Calculated properties

Compound; Space group; System; Theory; Result; experimental value
PbGeAs₂; I4̄2d, #122; pressurized to 4 GPa; r2SCAN meta-GGA; relative volume variation -8.785 %; -
Pt3PdS8; R-3m; -; rev-vdW-DF2; theoretical energy band gap 0.34 eV; -
Ga4AlBN4Sb2; Cm; -; vdW-DF3-opt1; density of states within about 0.4 eV of the Fermi energy 0.166 states/eV per atom; -
SnCl3Br; Pmn21; -; TASK; harmonic average of the effective mass of holes over crystal directions 3.083 m0; -
Ag₂Cu₃Al₅; Cm, #8; biaxial ε_∥ = -2.4%, (100) plane; PET-OMAD-S (machine-learned potential); "total energy per atom referenced to zero strain 9.666 meV/atom; mean biaxial stress (tension positive) -4.248 GPa"; -
Mg₂BeCd₃Se₆; P3m1, #156; -; DFT (PBEsol); min. optical phonon freq. at Γ (imag. as negative) 24.53 cm⁻¹; -
Ni₃Te₄; R3̄m, #166; pressurized to 10 GPa; r2SCAN-L; density of states within about 0.2 eV of the Fermi energy 0.661 states/eV per atom; -
RbAg₃Cl₆; Cmmm, #65; -; DFT (PBEsol); atomic volume 25.5 A^3/atom; -
Sn₂Te₃; R3̄m, #166; -; vdW-DF; density of states within about 0.2 eV of the Fermi energy 0.397 states/eV per atom; -
Ti₄GaC₂O; P6̄m2, #187; -; r2SCAN meta-GGA; E_form -1.44 eV/atom; -
MnCo₂Sn; Fm3̄m, #225; -; HSE06 hybrid DFT; magnetization M 1.52 Bohr magnetons per atom; saturation moment per atom 1.27 μB
Y₄SnPTe₂; Imma, #74; -; BEEF-vdW; E_form -1.20 eV/atom; -